Relaxed structures from a DFT study of these cases:
- a 2-atom Au cluster on bare rutile TiO2(110)
- a single Au adatom on bare rutile TiO2(110)
- a 3-atom Au cluster on bare rutile TiO2(110)
- a 4-atom Au cluster on bare rutile TiO2(110)
- a 5-atom Au cluster on bare rutile TiO2(110)
- a 6-atom Au cluster on bare rutile TiO2(110)

They can include metastable forms and reference structures, such as a clean host or a free molecule. Learned potentials proposed many of the starting structures, and made any amorphous part.

A slab (Au5H12O78Ti36), relaxed in rev-vdW-DF2 with the first 54 atoms held:
131
Lattice="10.9719 0 0 3.3121 10.4601 0 0 0 28.6" pbc="T T F"
H 0.693 0.504 2
H 3.074 2.247 2
H 5.455 3.991 2
H 7.836 5.734 2
H 10.216 7.477 2
H 12.597 9.221 2
H 6.2 1.511 2.433
O 2.484 1.582 2.391
O 4.865 3.325 2.391
H 8.581 3.255 2.433
H 10.962 4.998 2.433
O 7.245 5.068 2.391
H 2.371 6.741 2.433
O 9.626 6.812 2.391
H 4.751 8.485 2.433
O 12.007 8.555 2.391
H 7.132 10.228 2.433
O 3.415 10.298 2.391
O 6.676 0.872 3.001
O 9.057 2.615 3.001
O 11.438 4.358 3.001
O 2.846 6.102 3.001
O 5.227 7.845 3.001
O 7.608 9.588 3.001
Ti 0 0 4.27
Ti 5.486 0 4.27
O 9.032 0.152 4.27
O 4.321 1.591 4.27
Ti 2.381 1.743 4.27
Ti 7.867 1.743 4.27
O 11.413 1.895 4.27
O 6.701 3.335 4.27
Ti 4.761 3.487 4.27
Ti 10.247 3.487 4.27
O 2.821 3.639 4.27
O 9.082 5.078 4.27
Ti 1.656 5.23 4.27
Ti 7.142 5.23 4.27
O 5.202 5.382 4.27
O 11.463 6.822 4.27
Ti 4.037 6.973 4.27
Ti 9.523 6.973 4.27
O 7.583 7.125 4.27
O 2.871 8.565 4.27
Ti 6.417 8.717 4.27
Ti 11.903 8.717 4.27
O 9.964 8.869 4.27
O 5.252 10.308 4.27
O 6.676 0.872 5.538
O 9.057 2.615 5.538
O 11.438 4.358 5.538
O 2.846 6.102 5.538
O 5.227 7.845 5.538
O 7.608 9.588 5.538
O 2.404 1.729 6.325
O 4.779 3.468 6.318
O 7.171 5.219 6.319
O 9.547 6.955 6.326
O 11.926 8.695 6.32
O 3.343 10.445 6.319
Ti 1.222 0.872 7.507
Ti 3.584 2.597 7.51
Ti 5.965 4.345 7.471
Ti 8.354 6.087 7.493
Ti 10.735 7.835 7.49
Ti 13.124 9.58 7.473
O 8.643 0.691 7.562
O 4.742 1.026 7.597
O 11.021 2.436 7.577
O 7.122 2.77 7.589
O 2.432 4.181 7.584
O 9.496 4.511 7.589
O 4.813 5.925 7.569
O 11.884 6.259 7.59
O 7.197 7.665 7.568
O 3.294 8.001 7.594
O 9.579 9.406 7.556
O 5.677 9.743 7.603
Ti 6.696 0.857 7.667
Ti 9.074 2.601 7.66
Ti 11.453 4.349 7.704
Ti 2.862 6.088 7.675
Ti 5.244 7.831 7.688
Ti 7.625 9.57 7.661
O 2.39 1.736 8.89
O 4.792 3.502 8.861
O 7.157 5.233 8.889
O 9.54 6.966 8.896
O 11.914 8.708 8.891
O 14.278 10.449 8.867
O 6.712 0.815 9.576
O 9.075 2.588 9.583
O 11.43 4.36 9.584
O 2.857 6.09 9.588
O 5.266 7.81 9.588
O 7.678 9.535 9.576
Ti 2.41 1.732 10.731
Ti 4.792 3.468 10.656
Ti 7.155 5.217 10.685
Ti 9.545 6.952 10.691
Ti 11.931 8.703 10.685
Ti 3.335 10.442 10.659
O 4.362 1.617 10.866
O 2.892 3.609 10.921
O 5.228 10.295 10.906
Ti 8.831 10.409 10.925
O 9.063 0.088 11.031
Ti 7.936 1.748 11.015
O 11.443 1.829 10.967
O 6.721 3.358 10.983
Ti 10.257 3.48 11.024
O 9.088 5.099 11.045
Ti 1.703 5.251 11.02
O 5.267 5.337 11.038
O 11.451 6.83 11.05
O 2.858 8.574 11.016
Ti 6.408 8.658 11.032
Ti 4.056 6.95 11.058
O 7.642 7.085 11.062
O 10.002 8.814 11.059
O 9.094 2.589 12.134
O 2.869 6.066 12.145
O 5.24 7.846 12.149
O 6.669 0.871 12.151
O 11.518 4.253 12.183
O 7.548 9.692 12.159
Au 3.242 0.738 13.384
Au 1.687 2.881 13.499
Au 6.224 1.916 13.885
Au 3.849 2.768 14.977
Au 6.165 3.334 16.046

A slab (Au6H12O78Ti36), relaxed in r2SCAN+rVV10 with the first 54 atoms held:
132
Lattice="10.9719 0 0 3.3121 10.4601 0 0 0 28.6" pbc="T T F"
H 0.693 0.504 2
H 3.074 2.247 2
H 5.455 3.991 2
H 7.836 5.734 2
H 10.216 7.477 2
H 12.597 9.221 2
H 6.2 1.511 2.433
O 2.484 1.582 2.391
O 4.865 3.325 2.391
H 8.581 3.255 2.433
H 10.962 4.998 2.433
O 7.245 5.068 2.391
H 2.371 6.741 2.433
O 9.626 6.812 2.391
H 4.751 8.485 2.433
O 12.007 8.555 2.391
H 7.132 10.228 2.433
O 3.415 10.298 2.391
O 6.676 0.872 3.001
O 9.057 2.615 3.001
O 11.438 4.358 3.001
O 2.846 6.102 3.001
O 5.227 7.845 3.001
O 7.608 9.588 3.001
Ti 0 0 4.27
Ti 5.486 0 4.27
O 9.032 0.152 4.27
O 4.321 1.591 4.27
Ti 2.381 1.743 4.27
Ti 7.867 1.743 4.27
O 11.413 1.895 4.27
O 6.701 3.335 4.27
Ti 4.761 3.487 4.27
Ti 10.247 3.487 4.27
O 2.821 3.639 4.27
O 9.082 5.078 4.27
Ti 1.656 5.23 4.27
Ti 7.142 5.23 4.27
O 5.202 5.382 4.27
O 11.463 6.822 4.27
Ti 4.037 6.973 4.27
Ti 9.523 6.973 4.27
O 7.583 7.125 4.27
O 2.871 8.565 4.27
Ti 6.417 8.717 4.27
Ti 11.903 8.717 4.27
O 9.964 8.869 4.27
O 5.252 10.308 4.27
O 6.676 0.872 5.538
O 9.057 2.615 5.538
O 11.438 4.358 5.538
O 2.846 6.102 5.538
O 5.227 7.845 5.538
O 7.608 9.588 5.538
O 2.414 1.733 6.313
O 4.785 3.465 6.314
O 7.153 5.197 6.298
O 9.547 6.951 6.286
O 11.94 8.701 6.296
O 3.344 10.445 6.303
Ti 8.346 6.04 7.416
Ti 10.776 7.787 7.433
O 8.64 0.691 7.533
Ti 1.26 0.838 7.465
O 11.027 2.444 7.539
Ti 3.659 2.567 7.539
O 2.424 4.186 7.546
Ti 5.96 4.263 7.54
O 4.81 5.928 7.54
O 7.197 7.662 7.516
O 9.577 9.405 7.517
Ti 13.184 9.54 7.487
Ti 6.741 0.803 7.615
O 4.745 1.014 7.565
O 7.131 2.759 7.568
O 9.51 4.507 7.554
O 11.885 6.249 7.555
O 3.298 7.996 7.568
O 5.68 9.74 7.564
Ti 9.097 2.58 7.664
Ti 11.47 4.311 7.663
Ti 2.893 6.033 7.651
Ti 5.274 7.797 7.654
Ti 7.648 9.547 7.667
O -0.001 0.002 8.841
O 2.391 1.753 8.844
O 7.178 5.242 8.817
O 9.537 6.961 8.827
O 11.893 8.696 8.808
O 4.782 3.491 8.859
O 6.701 0.808 9.509
O 9.101 2.586 9.52
O 11.457 4.329 9.545
O 2.868 6.063 9.528
O 5.297 7.801 9.515
O 7.66 9.517 9.516
Ti 7.156 5.204 10.608
Ti 9.545 6.937 10.608
Ti 11.927 8.683 10.594
Ti 2.412 1.684 10.655
Ti 3.327 10.44 10.69
O 4.351 1.599 10.843
O 6.76 3.358 10.827
O 2.839 8.536 10.808
O 5.272 10.295 10.759
O 9.036 0.07 10.854
Ti 7.86 1.736 10.915
O 11.48 1.837 10.923
Ti 4.743 3.464 10.86
O 5.275 5.388 10.861
O 11.447 6.819 10.944
Ti 6.431 8.639 10.926
Ti 8.883 10.428 10.94
Ti 10.275 3.472 10.994
O 2.863 3.575 10.959
O 9.079 5.084 10.956
Ti 1.646 5.196 10.998
Ti 4.008 6.9 10.951
O 7.632 7.071 10.976
O 9.999 8.791 10.963
O 6.702 0.858 12.035
O 9.078 2.529 12.088
O 11.45 4.319 12.083
O 2.869 6.078 12.063
O 5.168 7.923 12.092
O 7.612 9.571 12.07
Au 5.498 3.761 13.321
Au 4.012 9.409 13.31
Au 3.373 0.455 13.39
Au 9.878 0.786 13.359
Au 3.294 2.884 14.323
Au 1.184 1.406 14.483

A slab (Au6H12O78Ti36), relaxed in r2SCAN+rVV10 with the first 54 atoms held:
132
Lattice="10.9719 0 0 3.3121 10.4601 0 0 0 28.6" pbc="T T F"
H 0.693 0.504 2
H 3.074 2.247 2
H 5.455 3.991 2
H 7.836 5.734 2
H 10.216 7.477 2
H 12.597 9.221 2
H 6.2 1.511 2.433
O 2.484 1.582 2.391
O 4.865 3.325 2.391
H 8.581 3.255 2.433
H 10.962 4.998 2.433
O 7.245 5.068 2.391
H 2.371 6.741 2.433
O 9.626 6.812 2.391
H 4.751 8.485 2.433
O 12.007 8.555 2.391
H 7.132 10.228 2.433
O 3.415 10.298 2.391
O 6.676 0.872 3.001
O 9.057 2.615 3.001
O 11.438 4.358 3.001
O 2.846 6.102 3.001
O 5.227 7.845 3.001
O 7.608 9.588 3.001
Ti 0 0 4.27
Ti 5.486 0 4.27
O 9.032 0.152 4.27
O 4.321 1.591 4.27
Ti 2.381 1.743 4.27
Ti 7.867 1.743 4.27
O 11.413 1.895 4.27
O 6.701 3.335 4.27
Ti 4.761 3.487 4.27
Ti 10.247 3.487 4.27
O 2.821 3.639 4.27
O 9.082 5.078 4.27
Ti 1.656 5.23 4.27
Ti 7.142 5.23 4.27
O 5.202 5.382 4.27
O 11.463 6.822 4.27
Ti 4.037 6.973 4.27
Ti 9.523 6.973 4.27
O 7.583 7.125 4.27
O 2.871 8.565 4.27
Ti 6.417 8.717 4.27
Ti 11.903 8.717 4.27
O 9.964 8.869 4.27
O 5.252 10.308 4.27
O 6.676 0.872 5.538
O 9.057 2.615 5.538
O 11.438 4.358 5.538
O 2.846 6.102 5.538
O 5.227 7.845 5.538
O 7.608 9.588 5.538
O 2.414 1.727 6.298
O 4.801 3.476 6.312
O 7.167 5.2 6.315
O 9.538 6.936 6.298
O 11.931 8.692 6.29
O 3.345 10.44 6.297
Ti 10.74 7.768 7.42
Ti 13.159 9.517 7.447
O 8.646 0.69 7.521
Ti 1.274 0.815 7.465
O 11.022 2.435 7.534
Ti 3.66 2.571 7.456
O 2.434 4.184 7.538
O 4.808 5.927 7.541
Ti 8.344 6.007 7.529
O 7.194 7.666 7.53
O 9.581 9.403 7.513
O 4.75 1.021 7.566
Ti 9.117 2.55 7.646
O 7.128 2.754 7.579
Ti 6.045 4.307 7.552
O 9.515 4.499 7.576
O 11.89 6.246 7.559
Ti 5.278 7.778 7.643
O 3.297 7.996 7.559
O 5.678 9.741 7.568
Ti 6.732 0.814 7.663
Ti 11.481 4.311 7.665
Ti 2.889 6.039 7.664
Ti 7.662 9.534 7.654
O 2.373 1.752 8.826
O 4.767 3.491 8.846
O 9.562 6.973 8.821
O 11.918 8.706 8.829
O 14.267 10.458 8.815
O 7.17 5.232 8.857
O 6.736 0.782 9.52
O 9.091 2.543 9.53
O 11.485 4.314 9.534
O 2.873 6.072 9.535
O 5.265 7.803 9.513
O 7.688 9.528 9.504
Ti 2.406 1.702 10.638
Ti 9.553 6.927 10.61
Ti 11.933 8.679 10.613
Ti 3.335 10.44 10.605
O 4.335 1.559 10.722
Ti 4.788 3.427 10.669
O 6.732 3.335 10.849
O 5.228 10.27 10.771
O 11.454 1.816 10.922
O 9.135 5.096 10.882
Ti 7.135 5.199 10.853
O 5.244 5.319 10.905
O 7.673 7.123 10.877
O 2.868 8.57 10.935
Ti 6.405 8.629 10.931
Ti 8.851 10.389 10.908
O 9.07 0.074 10.988
Ti 7.973 1.732 10.963
Ti 10.304 3.483 10.98
O 2.883 3.554 10.958
Ti 1.695 5.197 11.004
O 11.477 6.834 10.953
Ti 4.032 6.939 10.981
O 10.019 8.808 10.985
O 5.261 7.817 12.048
O 6.657 0.881 12.082
O 9.093 2.594 12.07
O 11.472 4.324 12.082
O 2.885 6.066 12.082
O 7.567 9.651 12.077
Au 3.032 0.496 13.275
Au 5.491 2.172 13.311
Au 7.559 5.467 13.389
Au 0.894 1.695 14.037
Au 5.176 4.651 13.986
Au 3.129 3.073 14.185

A slab (Au6H12O78Ti36), relaxed in r2SCAN+rVV10 with the first 54 atoms held:
132
Lattice="10.9719 0 0 3.3121 10.4601 0 0 0 28.6" pbc="T T F"
H 0.693 0.504 2
H 3.074 2.247 2
H 5.455 3.991 2
H 7.836 5.734 2
H 10.216 7.477 2
H 12.597 9.221 2
H 6.2 1.511 2.433
O 2.484 1.582 2.391
O 4.865 3.325 2.391
H 8.581 3.255 2.433
H 10.962 4.998 2.433
O 7.245 5.068 2.391
H 2.371 6.741 2.433
O 9.626 6.812 2.391
H 4.751 8.485 2.433
O 12.007 8.555 2.391
H 7.132 10.228 2.433
O 3.415 10.298 2.391
O 6.676 0.872 3.001
O 9.057 2.615 3.001
O 11.438 4.358 3.001
O 2.846 6.102 3.001
O 5.227 7.845 3.001
O 7.608 9.588 3.001
Ti 0 0 4.27
Ti 5.486 0 4.27
O 9.032 0.152 4.27
O 4.321 1.591 4.27
Ti 2.381 1.743 4.27
Ti 7.867 1.743 4.27
O 11.413 1.895 4.27
O 6.701 3.335 4.27
Ti 4.761 3.487 4.27
Ti 10.247 3.487 4.27
O 2.821 3.639 4.27
O 9.082 5.078 4.27
Ti 1.656 5.23 4.27
Ti 7.142 5.23 4.27
O 5.202 5.382 4.27
O 11.463 6.822 4.27
Ti 4.037 6.973 4.27
Ti 9.523 6.973 4.27
O 7.583 7.125 4.27
O 2.871 8.565 4.27
Ti 6.417 8.717 4.27
Ti 11.903 8.717 4.27
O 9.964 8.869 4.27
O 5.252 10.308 4.27
O 6.676 0.872 5.538
O 9.057 2.615 5.538
O 11.438 4.358 5.538
O 2.846 6.102 5.538
O 5.227 7.845 5.538
O 7.608 9.588 5.538
O 2.42 1.745 6.296
O 4.777 3.473 6.314
O 7.148 5.209 6.303
O 9.547 6.965 6.297
O 11.925 8.706 6.303
O 3.328 10.444 6.289
Ti 1.237 0.856 7.441
Ti 8.36 6.071 7.422
O 11.016 2.448 7.545
Ti 3.611 2.59 7.537
O 7.122 2.767 7.545
Ti 5.947 4.309 7.505
O 9.5 4.514 7.536
O 4.807 5.928 7.533
O 7.191 7.668 7.524
Ti 10.77 7.837 7.489
O 9.572 9.416 7.54
Ti 13.132 9.568 7.494
O 8.641 0.702 7.552
O 4.745 1.019 7.568
Ti 9.081 2.603 7.649
O 2.423 4.189 7.557
Ti 11.467 4.34 7.642
O 11.886 6.256 7.552
O 3.297 7.999 7.564
Ti 7.641 9.56 7.642
O 5.68 9.736 7.558
Ti 6.706 0.854 7.659
Ti 2.877 6.081 7.659
Ti 5.26 7.82 7.65
O 0.025 0.004 8.786
O 2.397 1.739 8.807
O 7.16 5.227 8.848
O 9.518 6.954 8.826
O 11.899 8.697 8.841
O 4.796 3.494 8.872
O 6.697 0.879 9.529
O 9.029 2.654 9.524
O 11.42 4.383 9.521
O 2.889 6.081 9.529
O 5.284 7.767 9.525
O 7.655 9.525 9.522
Ti 7.156 5.217 10.633
Ti 9.544 6.966 10.609
Ti 3.339 10.457 10.607
O 9.08 0.133 10.747
Ti 2.383 1.719 10.656
O 11.455 1.884 10.75
O 2.892 8.584 10.741
Ti 11.94 8.72 10.713
O 5.278 10.319 10.742
O 4.336 1.588 10.812
Ti 4.745 3.452 10.787
O 2.846 3.622 10.818
Ti 7.884 1.771 10.926
O 11.43 6.82 10.892
Ti 4.09 6.95 10.926
O 9.976 8.805 10.9
O 6.713 3.363 10.995
Ti 10.285 3.52 10.952
O 9.062 5.094 10.982
Ti 1.671 5.218 10.962
O 5.256 5.351 11.002
O 7.616 7.069 10.99
Ti 6.486 8.71 10.953
Ti 8.816 10.446 10.962
O 6.756 0.807 12.091
O 9.14 2.522 12.095
O 11.48 4.326 12.053
O 2.83 6.168 12.09
O 5.186 7.922 12.095
O 7.611 9.61 12.053
Au 10.398 1.125 13.354
Au 12.902 7.861 13.353
Au 4.238 9.541 13.35
Au 11.409 9.899 13.356
Au 2.123 1.531 13.462
Au 4.222 3.061 13.483

A slab (Au6H12O78Ti36), relaxed in r2SCAN+rVV10 with the first 54 atoms held:
132
Lattice="10.9719 0 0 3.3121 10.4601 0 0 0 28.6" pbc="T T F"
H 0.693 0.504 2
H 3.074 2.247 2
H 5.455 3.991 2
H 7.836 5.734 2
H 10.216 7.477 2
H 12.597 9.221 2
H 6.2 1.511 2.433
O 2.484 1.582 2.391
O 4.865 3.325 2.391
H 8.581 3.255 2.433
H 10.962 4.998 2.433
O 7.245 5.068 2.391
H 2.371 6.741 2.433
O 9.626 6.812 2.391
H 4.751 8.485 2.433
O 12.007 8.555 2.391
H 7.132 10.228 2.433
O 3.415 10.298 2.391
O 6.676 0.872 3.001
O 9.057 2.615 3.001
O 11.438 4.358 3.001
O 2.846 6.102 3.001
O 5.227 7.845 3.001
O 7.608 9.588 3.001
Ti 0 0 4.27
Ti 5.486 0 4.27
O 9.032 0.152 4.27
O 4.321 1.591 4.27
Ti 2.381 1.743 4.27
Ti 7.867 1.743 4.27
O 11.413 1.895 4.27
O 6.701 3.335 4.27
Ti 4.761 3.487 4.27
Ti 10.247 3.487 4.27
O 2.821 3.639 4.27
O 9.082 5.078 4.27
Ti 1.656 5.23 4.27
Ti 7.142 5.23 4.27
O 5.202 5.382 4.27
O 11.463 6.822 4.27
Ti 4.037 6.973 4.27
Ti 9.523 6.973 4.27
O 7.583 7.125 4.27
O 2.871 8.565 4.27
Ti 6.417 8.717 4.27
Ti 11.903 8.717 4.27
O 9.964 8.869 4.27
O 5.252 10.308 4.27
O 6.676 0.872 5.538
O 9.057 2.615 5.538
O 11.438 4.358 5.538
O 2.846 6.102 5.538
O 5.227 7.845 5.538
O 7.608 9.588 5.538
O 2.4 1.73 6.307
O 4.766 3.461 6.289
O 7.18 5.23 6.289
O 9.545 6.962 6.307
O 11.915 8.699 6.303
O 3.341 10.455 6.302
Ti 5.991 4.323 7.416
Ti 13.132 9.555 7.418
O 8.642 0.695 7.522
Ti 1.264 0.852 7.509
O 11.02 2.444 7.538
Ti 3.604 2.562 7.517
O 4.807 5.932 7.541
Ti 8.39 6.066 7.516
Ti 10.726 7.782 7.509
O 3.292 8.002 7.533
O 9.569 9.416 7.539
Ti 6.712 0.836 7.649
O 4.749 1.023 7.568
Ti 9.09 2.578 7.65
O 7.127 2.764 7.554
O 2.429 4.191 7.556
Ti 11.477 4.318 7.649
O 9.505 4.506 7.568
Ti 2.874 6.078 7.649
O 11.886 6.252 7.55
O 7.185 7.673 7.556
Ti 5.252 7.819 7.649
Ti 7.644 9.547 7.649
O 5.677 9.74 7.55
O 4.781 3.486 8.787
O 7.15 5.221 8.787
O 11.929 8.719 8.846
O 3.316 10.445 8.846
O 2.376 1.719 8.853
O 9.56 6.98 8.852
O 6.749 0.809 9.525
O 9.105 2.535 9.525
O 11.458 4.341 9.526
O 2.839 6.148 9.525
O 5.195 7.874 9.525
O 7.629 9.572 9.526
Ti 4.792 3.485 10.602
Ti 7.147 5.21 10.602
Ti 11.911 8.7 10.63
Ti 3.337 10.456 10.63
O 6.708 3.338 10.736
O 5.233 5.353 10.745
O 4.334 1.594 10.771
Ti 2.43 1.756 10.774
O 2.853 3.616 10.777
O 9.087 5.075 10.77
Ti 9.508 6.939 10.773
O 7.606 7.097 10.777
Ti 7.906 1.7 10.921
Ti 4.031 6.993 10.92
O 9.077 0.103 11.003
O 11.432 1.836 10.972
Ti 10.292 3.47 10.96
Ti 12.618 5.224 10.96
O 11.481 6.856 10.963
O 2.863 8.588 10.995
Ti 6.437 8.732 10.96
O 10.026 8.841 10.971
O 5.225 10.309 10.964
Ti 8.811 10.421 10.959
O 6.645 0.938 12.09
O 9.014 2.673 12.09
O 11.454 4.348 12.053
O 2.923 6.022 12.09
O 5.292 7.756 12.09
O 7.624 9.578 12.053
Au 5.623 2.515 13.388
Au 7.82 4.123 13.388
Au 4.117 4.571 13.392
Au 6.314 6.179 13.393
Au 2.909 2.104 13.465
Au 9.029 6.586 13.465

A slab (Au6H12O78Ti36), relaxed in r2SCAN+rVV10 with the first 54 atoms held:
132
Lattice="10.9719 0 0 3.3121 10.4601 0 0 0 28.6" pbc="T T F"
H 0.693 0.504 2
H 3.074 2.247 2
H 5.455 3.991 2
H 7.836 5.734 2
H 10.216 7.477 2
H 12.597 9.221 2
H 6.2 1.511 2.433
O 2.484 1.582 2.391
O 4.865 3.325 2.391
H 8.581 3.255 2.433
H 10.962 4.998 2.433
O 7.245 5.068 2.391
H 2.371 6.741 2.433
O 9.626 6.812 2.391
H 4.751 8.485 2.433
O 12.007 8.555 2.391
H 7.132 10.228 2.433
O 3.415 10.298 2.391
O 6.676 0.872 3.001
O 9.057 2.615 3.001
O 11.438 4.358 3.001
O 2.846 6.102 3.001
O 5.227 7.845 3.001
O 7.608 9.588 3.001
Ti 0 0 4.27
Ti 5.486 0 4.27
O 9.032 0.152 4.27
O 4.321 1.591 4.27
Ti 2.381 1.743 4.27
Ti 7.867 1.743 4.27
O 11.413 1.895 4.27
O 6.701 3.335 4.27
Ti 4.761 3.487 4.27
Ti 10.247 3.487 4.27
O 2.821 3.639 4.27
O 9.082 5.078 4.27
Ti 1.656 5.23 4.27
Ti 7.142 5.23 4.27
O 5.202 5.382 4.27
O 11.463 6.822 4.27
Ti 4.037 6.973 4.27
Ti 9.523 6.973 4.27
O 7.583 7.125 4.27
O 2.871 8.565 4.27
Ti 6.417 8.717 4.27
Ti 11.903 8.717 4.27
O 9.964 8.869 4.27
O 5.252 10.308 4.27
O 6.676 0.872 5.538
O 9.057 2.615 5.538
O 11.438 4.358 5.538
O 2.846 6.102 5.538
O 5.227 7.845 5.538
O 7.608 9.588 5.538
O 2.413 1.715 6.306
O 4.788 3.458 6.306
O 7.169 5.197 6.304
O 9.555 6.945 6.299
O 11.942 8.693 6.304
O 3.346 10.437 6.306
Ti 10.781 7.791 7.449
O 8.648 0.691 7.521
Ti 1.256 0.808 7.493
O 11.02 2.435 7.532
Ti 3.628 2.546 7.494
O 2.436 4.184 7.532
Ti 5.989 4.277 7.486
O 4.814 5.918 7.521
Ti 8.384 6.029 7.451
O 7.199 7.656 7.507
O 9.585 9.401 7.507
Ti 13.178 9.54 7.488
O 4.748 1.014 7.588
O 7.127 2.757 7.577
O 9.508 4.505 7.571
O 11.891 6.25 7.571
O 3.304 7.992 7.577
Ti 7.663 9.522 7.646
O 5.684 9.735 7.588
Ti 6.732 0.812 7.662
Ti 9.109 2.556 7.667
Ti 11.488 4.302 7.673
Ti 2.893 6.044 7.666
Ti 5.279 7.778 7.661
O 2.361 1.784 8.814
O 4.784 3.508 8.849
O 7.158 5.24 8.837
O 9.536 6.968 8.842
O 11.902 8.714 8.837
O 14.269 10.454 8.85
O 6.76 0.776 9.518
O 9.097 2.56 9.532
O 11.477 4.316 9.527
O 2.898 6.055 9.531
O 5.304 7.744 9.517
O 7.705 9.467 9.503
Ti 2.433 1.684 10.637
Ti 7.17 5.192 10.628
Ti 9.561 6.932 10.63
Ti 11.941 8.686 10.628
O 4.346 1.55 10.669
Ti 4.784 3.437 10.705
O 5.294 10.279 10.669
Ti 3.364 10.432 10.706
O 11.479 1.811 10.946
O 6.751 3.35 10.887
O 2.893 3.557 10.946
O 9.091 5.085 10.943
O 11.464 6.822 10.942
O 2.852 8.53 10.887
Ti 6.462 8.646 10.929
Ti 8.858 10.4 10.929
O 9.08 0.065 11.002
Ti 7.936 1.713 10.987
Ti 10.288 3.45 10.997
Ti 1.686 5.185 10.997
O 5.281 5.318 11.002
Ti 4.051 6.903 10.986
O 7.649 7.06 11.013
O 10.016 8.793 11.013
O 7.568 9.652 12.043
O 6.629 0.934 12.068
O 9.094 2.581 12.078
O 11.468 4.327 12.066
O 2.876 6.062 12.078
O 5.191 7.916 12.068
Au 5.201 2.457 13.318
Au 4.168 9.738 13.318
Au 3.054 0.833 13.36
Au 0.651 1.68 14.264
Au 2.974 3.379 14.265
Au 11.65 4.08 15.228

A slab (Au6H12O78Ti36), relaxed in PBEsol with the first 54 atoms held:
132
Lattice="10.9719 0 0 3.3121 10.4601 0 0 0 28.6" pbc="T T F"
H 0.693 0.504 2
H 3.074 2.247 2
H 5.455 3.991 2
H 7.836 5.734 2
H 10.216 7.477 2
H 12.597 9.221 2
H 6.2 1.511 2.433
O 2.484 1.582 2.391
O 4.865 3.325 2.391
H 8.581 3.255 2.433
H 10.962 4.998 2.433
O 7.245 5.068 2.391
H 2.371 6.741 2.433
O 9.626 6.812 2.391
H 4.751 8.485 2.433
O 12.007 8.555 2.391
H 7.132 10.228 2.433
O 3.415 10.298 2.391
O 6.676 0.872 3.001
O 9.057 2.615 3.001
O 11.438 4.358 3.001
O 2.846 6.102 3.001
O 5.227 7.845 3.001
O 7.608 9.588 3.001
Ti 0 0 4.27
Ti 5.486 0 4.27
O 9.032 0.152 4.27
O 4.321 1.591 4.27
Ti 2.381 1.743 4.27
Ti 7.867 1.743 4.27
O 11.413 1.895 4.27
O 6.701 3.335 4.27
Ti 4.761 3.487 4.27
Ti 10.247 3.487 4.27
O 2.821 3.639 4.27
O 9.082 5.078 4.27
Ti 1.656 5.23 4.27
Ti 7.142 5.23 4.27
O 5.202 5.382 4.27
O 11.463 6.822 4.27
Ti 4.037 6.973 4.27
Ti 9.523 6.973 4.27
O 7.583 7.125 4.27
O 2.871 8.565 4.27
Ti 6.417 8.717 4.27
Ti 11.903 8.717 4.27
O 9.964 8.869 4.27
O 5.252 10.308 4.27
O 6.676 0.872 5.538
O 9.057 2.615 5.538
O 11.438 4.358 5.538
O 2.846 6.102 5.538
O 5.227 7.845 5.538
O 7.608 9.588 5.538
O 2.423 1.745 6.299
O 4.777 3.472 6.317
O 7.147 5.208 6.306
O 9.548 6.965 6.299
O 11.928 8.707 6.305
O 3.33 10.443 6.293
Ti 1.252 0.833 7.447
Ti 8.374 6.052 7.42
O 11.016 2.45 7.547
Ti 3.623 2.567 7.538
O 7.125 2.764 7.542
Ti 5.96 4.287 7.505
O 9.502 4.512 7.534
O 4.807 5.929 7.533
O 11.889 6.254 7.55
O 7.191 7.669 7.525
Ti 10.789 7.819 7.487
O 9.573 9.418 7.54
Ti 13.151 9.549 7.499
O 8.641 0.704 7.553
O 4.748 1.016 7.569
Ti 9.09 2.586 7.65
O 2.423 4.191 7.558
Ti 11.475 4.324 7.639
O 3.3 7.998 7.564
Ti 7.652 9.544 7.639
O 5.683 9.734 7.558
Ti 6.718 0.837 7.658
Ti 2.887 6.063 7.658
Ti 5.27 7.803 7.65
O 0.028 0.006 8.788
O 2.399 1.742 8.81
O 9.517 6.954 8.823
O 11.898 8.694 8.838
O 4.798 3.493 8.876
O 7.16 5.226 8.85
O 6.699 0.88 9.53
O 9.027 2.652 9.525
O 11.422 4.38 9.521
O 2.894 6.076 9.53
O 5.286 7.76 9.526
O 7.658 9.522 9.522
Ti 7.155 5.217 10.634
Ti 9.545 6.966 10.605
Ti 3.339 10.456 10.62
O 9.081 0.132 10.732
Ti 2.38 1.718 10.663
O 11.46 1.889 10.743
O 2.892 8.583 10.725
Ti 11.942 8.721 10.711
O 5.286 10.321 10.736
O 4.343 1.589 10.821
Ti 4.741 3.449 10.785
O 2.85 3.626 10.827
Ti 7.881 1.777 10.922
Ti 10.286 3.528 10.947
O 11.426 6.817 10.892
Ti 4.095 6.945 10.922
Ti 6.492 8.709 10.949
O 9.975 8.801 10.899
O 6.714 3.363 11.01
O 9.06 5.093 10.989
Ti 1.67 5.222 10.958
O 5.256 5.35 11.016
O 7.615 7.066 10.997
Ti 8.819 10.444 10.958
O 11.479 4.33 12.047
O 7.615 9.606 12.048
O 6.768 0.792 12.091
O 9.149 2.513 12.095
O 2.82 6.182 12.09
O 5.18 7.932 12.094
Au 10.382 1.115 13.307
Au 12.917 7.87 13.317
Au 4.219 9.531 13.305
Au 11.423 9.91 13.321
Au 2.093 1.509 13.453
Au 4.183 3.029 13.491
